Computed values

monoclinic ZrO2 [P21/c], Cl on O's site next to Nb on Zr's site, charge +1, spin 1/2, on the O site with 3 Zr at a mean 2.09 Å, about C1 symmetry, nucleus: Nb with 6 O at 2.03 to 2.20 Å and 1 Cl at 2.37 Å, part of the defect and with the most spin by r2SCAN on HSE06 geometries (remark: not checked against measurements) -> quadrupole coupling eQVzz/h of ⁹³Nb 67.8 MHz
bare β-Si3N4 (10-10) surface, surface Si atom (bonded to 3 N, and to Br of the adsorbate; 0.4 Å above the adsorbate-free surface's top heavy atom) beside reacted HBr (split into Br (on Si) and H (on N)), at a coverage of 0.76/nm² by r2SCAN on r2SCAN+rVV10 geometries (remark: other products may be lower) -> Bader charge of Si (ground state) 3.00 e, Bader charge of Si (with the core hole, counting its charge) 2.67 e
polar orthorhombic (Pca21) ZrO2 with uncompensated vacancies on 3.12% of the O sites, (001) film at 0% biaxial strain, Zr32O62 cell, uniform polarization reversal with the polar and spacer layers swapping roles by r2SCAN (remark: the same calculation in r2SCAN+rVV10 missed its lab check; real films switch at far lower fields) -> intrinsic coercive field from the path's steepest slope (forward) 10.7 MV/cm, intrinsic coercive field from the path's steepest slope (backward) 7.2 MV/cm
the reactant complex of the gas-phase abstraction Ni(EtCp)2 + CH3 → Ni(cyclo[C(CH2CH2)CHCHCHCH])(EtCp) + CH4, doublet by ωB97M-V//ωB97X-D3(BJ) (remark: not checked against measurements) -> enthalpy at 298 K relative to the separated reactants -25.7 kJ/mol
polar Pca2₁ phase of Hf0.5Zr0.5O2 with 3.12 cat.% Ge and 3.12 cat.% Ti, zero stress, single Hf15Zr15GeTiO64 SQS, homogeneous polarization switching via the tetragonal phase by LDA (remark: the same calculation in r2SCAN+rVV10 missed its lab check; real films switch at far lower fields) -> intrinsic coercive field from the path's steepest slope (forward) 10.8 MV/cm, intrinsic coercive field from the path's steepest slope (backward) 12.1 MV/cm
amorphous indium zinc oxide with an atomic In:Zn ratio of 1:1, In atom (bonded to 5 O; 3.80 Å from the defect) at an O vacancy (charge +2; the missing O was bonded to 1 In and 3 Zn; nearest metals In at 1.9 Å, Zn at 2.2 Å, Zn at 2.6 Å, Zn at 3.0 Å and Zn at 3.3 Å) by r2SCAN (remark: not checked against measurements; a learned potential made the glass; includes a lasting rearrangement of the glass; without the cell's charged background, about 0.2 eV higher per unit of positive charge; with the core hole its sign may differ) -> initial-state In 1s binding-energy shift (relative to its element's mean in the defect-free film) 0.07 eV, initial-state In 1s binding-energy shift (relative to the same atom without the defect) 0.09 eV
AlGaSe3 quintuple layer of α-In2Se3 type (Se-Ga-Se-Al-Se from the top), polar form: fourfold metal down, structure: reversed, fourfold metal up, lattice of the polar form by PBEsol with spin-orbit coupling (remark: not checked against measurements) -> valence band maximum relative to the vacuum above (at Γ) -4.825 eV, conduction band minimum relative to the vacuum above (at Γ) -3.693 eV
non-crystalline SiO2 with 1 mol of OH per 6 mol of Si (simulation cell Si36O75H6), reaction Si-OH + CH3OH → Si-OCH3 + H2O of one molecule with one Si-OH bond, at one 1.61 Å bond picked as typical, with the attacked Si bonded to 4 O, and the leaving O to 1 H and 1 Si at an angle of 127° to the bond, at the transition state by r2SCAN+rVV10 (remark: the glass is a bond-switching model; the highest of 2 saddles; a higher saddle may lie on the way) -> imaginary wavenumber with the rest of the glass held still 726 cm-1, distance from the attacked Si to the leaving O 1.78 Å, distance from the attacked Si to the molecule's O 1.86 Å, distance from the molecule's O to the transferred H 1.33 Å, distance from the leaving O to the transferred H 1.11 Å
AlOs [Pm-3m], unsupported (100) film with a thickness of 1.05 nm, made, 7 atomic layers, Al-terminated on both sides, T = 300 K, transport along [010] by PBEsol on rescaled r2SCAN geometries (remark: not checked against measurements) -> ballistic conductance per width 12.5 G₀/nm, ballistic conductance per cross-sectional area 0.920 ×10¹⁵ S/m², ratio to the bulk's ballistic conductance per area 0.727, ratio to the bulk's conductivity (at the same constant relaxation time) 0.540
equiatomic iron-cobalt [Pm-3m], [111] tensile deformation with full transverse and shear relaxation by PBEsol -> transverse strain (along [1-10], at 1% tensile strain) -0.2 %, transverse strain (along [1-10], at 2.5% tensile strain) -0.6 %, transverse strain (along [1-10], at 5% tensile strain) -1.1 %, transverse strain (along [1-10], at 7.5% tensile strain) -1.6 %, transverse strain (along [1-10], at 10% tensile strain) -2.2 %, transverse strain (along [1-10], at 12.5% tensile strain) -2.7 %
amorphous gallium zinc oxide with an atomic Ga:Zn ratio of 5:1, O atom (bonded to 4 Ga; to 3 Ga without the defect; 3.85 Å from the defect) at an O vacancy (charge +2; the missing O was bonded to 2 Ga and 1 Zn; nearest metals Ga at 1.6 Å, Ga at 2.4 Å, Zn at 2.8 Å, Ga at 3.4 Å and Ga at 3.6 Å) by HSE06 on r2SCAN geometries (remark: such values missed their lab check; a learned potential made the glass) -> quadrupole coupling C_Q of ¹⁷O 2.25 MHz
hydroxylated monoclinic HfO2(-111) surface with terminal and bridging OH densities of 2.3 and 2.3 nm⁻², respectively, reaction O-Ta(NtBu)(NEt2)2* + H2O → O-Ta(NtBu)(NEt2)(OH)* + HNEt2 (co-reactant's ligand exchange; following O-H* + Ta(NtBu)(NEt2)3 → O-Ta(NtBu)(NEt2)2* + HNEt2; the grafted Ta is bonded to two O of the surface), 1.31 nm² slab cell by transition-state theory on rev-vdW-DF2//r2SCAN+rVV10 (remark: r2SCAN+rVV10 missed its lab check on barriers; a higher saddle may lie on the way; the barrier may be largely the molecule's release from another site) -> log10 of the rate of crossing the barrier in s⁻¹ (from the gas at 1 Torr, per free site, 200 °C) 3.2, log10 of the rate of crossing the barrier in s⁻¹ (from the gas at 1 Torr, per free site, 300 °C) 2.9, log10 of the rate of crossing the barrier in s⁻¹ (from the gas at 1 Torr, per free site, 400 °C) 2.7, log10 of the rate constant of crossing the barrier in s⁻¹ (from the adsorbed state, 100 °C) 1.1, log10 of the rate constant of crossing the barrier in s⁻¹ (from the adsorbed state, 200 °C) 3.6, log10 of the rate constant of crossing the barrier in s⁻¹ (from the adsorbed state, 300 °C) 5.2
reaction CH3OH* → CH3* + OH* on Rh(211) precovered with 1.7 (MeCp) per nm², simulation cell of 1.78 nm² in the surface plane by optB88-vdW//rev-vdW-DF2 (remark: the same calculation in rev-vdW-DF2 missed its lab check on clean surfaces' barriers; the layer has a lower arrangement that the search missed; a lower path, on which other bonds change too, may exist) -> activation barrier from the adsorbed reactant 1.58 eV, reverse activation barrier from the separately adsorbed products 2.50 eV, energy of the transition state relative to the gas-phase reactant 0.71 eV
OH-terminated α-quartz SiO2(0001) (9.7 geminal silanols/nm²), etch step (*O)2Si(OH)2 + HF(g) + MeOH(g) → (*O)2SiF(OH) + CH3OH(g) + H2O(g) (HF replacing OH, with MeOH as the proton's relay), lateral cell area of 1.44 nm² by HSE06-D3(BJ)//r2SCAN+rVV10 (remark: r2SCAN+rVV10 missed its lab check on barriers) -> activation barrier (from the adsorbed state) 0.80 eV, transition-state energy (relative to the separated reactants) -0.30 eV, reverse barrier (from the adsorbed products) 0.69 eV, overall barrier (largest rise from any state to a later one, desorption included) 1.13 eV
amorphous In-Ga oxide (In:Ga = 2:1), In atom (bonded to 5 O; 3.63 Å from the defect) at interstitial H (charge -1; as H on metal; nearest metals In at 1.8 Å, In at 2.0 Å, Ga at 2.7 Å, In at 3.5 Å and In at 3.6 Å) by r2SCAN (remark: not checked against measurements; a learned potential made the glass; usually not the lowest form at this charge; includes a lasting rearrangement of the glass; without the cell's charged background, about 0.2 eV higher per unit of positive charge; with the core hole its sign may differ) -> initial-state In 1s binding-energy shift (relative to its element's mean in the defect-free film) 0.15 eV, initial-state In 1s binding-energy shift (relative to the same atom without the defect) 0.11 eV
amorphous gallium zinc oxide with an atomic Ga:Zn ratio of 1:5, O atom (bonded to 1 Ga and 2 Zn at 1.85 to 1.93 Å), non-defective cell, melt-quench realization 4 by r2SCAN with semicore states (remark: such values missed their lab check; a learned potential made the glass) -> quadrupole coupling C_Q of ¹⁷O 4.31 MHz
amorphous indium gallium zinc oxide with an atomic ratio of In:Ga:Zn = 3:1:1, In atom (bonded to 5 O at 2.10 to 2.26 Å), non-defective cell, melt-quench realization 7 by LAK on r2SCAN geometries (remark: such values missed their lab check, which had only other elements; a learned potential made the glass) -> quadrupole coupling C_Q of ¹¹⁵In -249 MHz
reaction Al(Me-amd)Cl* → Al(Me-amd)* + Cl* on Al/Cu-terminated θ-CuAl2(101), Me-amd: N,N'-dimethylacetamidinate by optB88-vdW//rev-vdW-DF2 (remark: this method puts whole depositions too far uphill) -> reaction energy (each species adsorbed separately) 0.21 eV
bond-breaking step O3* → O2* + O* on chlorine-precovered ruthenium (0001), 5.9 Cl nm⁻², simulation cell of 1.02 nm² in the surface plane by r2SCAN+rVV10//rev-vdW-DF2 (remark: the same calculation in rev-vdW-DF2 missed its lab check on clean surfaces' barriers; an adsorbed state may be short-lived; it may split as it lands; no saddle, as the path falls straight to the products; the top lies below the separated reactants or products) -> energy of the proposed path's top above the adsorbed reactant -0.07 eV
gas-phase dissociation Ti(CH2Ph)Cl3⁻ → TiCl3 + CH2Ph⁻ by ωB97M-V//ωB97X-D3(BJ) (remark: not checked against measurements) -> dissociation energy at 0 K 3.44 eV
reaction Ir(C2H4)2(Cp)* + O* → Ir(cyclo[CCHCHCHCH])(C2H4)2* + OH* on Ir(100) by optB88-vdW//rev-vdW-DF2 (remark: this method puts whole depositions too far uphill; an adsorbate's ring lies on the surface, and has nearly left its metal) -> reaction energy (each species adsorbed separately) -3.36 eV
gaseous Si(NiPr2), name: (diisopropylamido)silicon by binary-encounter-Bethe (BEB) theory on G0W0 levels//ωB97X-D3(BJ) (remark: this method missed its lab check) -> peak total electron-impact ionization cross section 23.9 Å²
dissociation of [Mg(H3SiO4)(H2O)5]⁺ into [Mg(H3SiO4)(OH)(H2O)4] and H⁺ in aqueous solution, ligand, in any protonation state: silicate by r2SCAN-D4/SMD//B3LYP-D4 with 12 explicit outer waters (remark: the same calculation in ωB97M-V/SMD missed its lab check; the method's mean absolute error on like measurements is 2.6 log units) -> pKa at 25 °C 7.2
amorphous indium gallium zinc oxide with an atomic ratio of In:Ga:Zn = 10:1:1, H atom (neighbours In at 1.76 Å (which has 4 O); nearest O at 2.79 and 2.87 Å) at interstitial H (charge -1; as H on metal; nearest metals In at 1.8 Å, In at 2.8 Å, Zn at 2.9 Å, Ga at 3.2 Å and In at 3.2 Å) by LAK on r2SCAN geometries (remark: such values missed their lab check, which had only other elements; a learned potential made the glass; usually not the lowest form at this charge; includes a lasting rearrangement of the glass) -> quadrupole coupling C_Q of ²H 0.054 MHz, field-gradient asymmetry η 0.06
Ru at the Σ7 (321)[-111] symmetric tilt grain boundary in bcc Mo, substituting for Mo, 1.08 solute atoms per nm² by r2SCAN + Landauer transport (remark: this method missed its lab check on pure metals' clean boundaries; may not be converged) -> specific resistance added to the clean boundary's 0.015 fΩ m², specific resistance 0.782 fΩ m², mean electron reflection probability 48.2 %, Landauer conductance per area 0.6168 ×10¹⁵ S/m²
4H-silicon carbide [P6_3mc], As_Si–Ge_Si center, 4H polytype, charge +1, on the Si site with 4 C at 1.88 to 1.89 Å and the Si site with 4 C at 1.89 to 1.90 Å, atom: As with 4 C at 1.91 to 1.92 Å, part of the defect by r2SCAN ΔSCF (remark: such values missed their lab check) -> core-level As 3d binding-energy shift (relative to As on Si's site at charge +1) -0.02 eV, initial-state part of the As 3d shift (relative to As on Si's site at charge +1) -0.03 eV, final-state (screening) part of the As 3d shift (relative to As on Si's site at charge +1) 0.01 eV
dissociative electron ionization of gas-phase Co(CO)(NO)(thf) in which the charge goes to the released oxolane, with neutral Co(CO)(NO) and 2 outgoing electrons, thf: tetrahydrofuran by r2SCAN-D4//ωB97X-D3(BJ) (remark: not checked against measurements) -> thermochemical threshold energy at 0 K 10.11 eV
amorphous InGaZnO4 with 6.9 OH groups/nm², surface Ga atom (bonded to 3 O, and to N of the adsorbate; 0.9 Å below the adsorbate-free surface's top heavy atom) beside reacted Hf(NEtMe)4 (turned into C12H33HfN4 (with H from the slab, on Ga and O)), at a coverage of 0.43/nm² by PBEsol ΔSCF on r2SCAN+rVV10 geometries (remark: its lab check passed, but had no case like this; one small patch, and a learned potential made the glass; the surface is metastable, as it has a lower form; its calibration, in a metal, may not carry over; other products may be lower) -> core-level Ga 2p3/2 binding energy (from the vacuum level of the adsorbate-free surface, calibrated to one measured line) 1121.69 eV
zinc-blende-type GaN alloyed with Li and Ta at cation fractions of 4.17% and 4.17%, respectively, fully relaxed, single Ga44Li2Ta2N48 SQS by r2SCAN (remark: not checked against measurements) -> lattice constant a 4.517 Å
amorphous indium zinc oxide with an atomic In:Zn ratio of 1:5, O atom (neighbours Zn at 1.91 Å (which has 4 O), Zn at 1.96 Å (4 O), Zn at 2.02 Å (4 O), Zn at 2.02 Å (3 O); 2.6 Å from the defect) at an O vacancy holding one H (charge -1; as H on metal; the missing O was bonded to 4 Zn; nearest metals Zn at 1.7 Å, Zn at 1.8 Å, Zn at 1.9 Å, Zn at 2.1 Å and Zn at 3.2 Å) by HSE06 on r2SCAN geometries (remark: such values missed their lab check; a learned potential made the glass; it may ionize in a larger cell; metals trap two of the electrons, and in HSE06 such forms are almost never as stable as charge +1; the sign means little, as η is near 1) -> quadrupole coupling C_Q of ¹⁷O -2.45 MHz, field-gradient asymmetry η 0.99
antipolar Pbca-ZrO2 with 6.25% of the host cations replaced by barium and 12.5% by niobium, fully relaxed, single Zr26Nb4Ba2O64 SQS by r2SCAN (remark: not checked against measurements) -> energy relative to the polar Pca21 phase -11.9 meV per formula unit
acetic acid adsorbed on fluorinated hexagonal La2O3(0001), with 15.0 F per nm², molecular adsorption, coverage 0.83 nm⁻² by r2SCAN+rVV10 (remark: one of several forms of this termination; the surface is metastable, as it has a lower form) -> deformation energy of the surface 0.17 eV, deformation energy of the adsorbate 0.09 eV, interaction energy of the deformed adsorbate and surface -1.39 eV, nonlocal dispersion term of the adsorption energy -0.16 eV